compound	functional	shortest bond from adsorbate O to surface W [Å]	shortest bond from adsorbate Si to surface W [Å]	O-Si bond length within the adsorbate [Å]
SiO* on W(110)	rev-vdW-DF2	2.13	2.50	1.77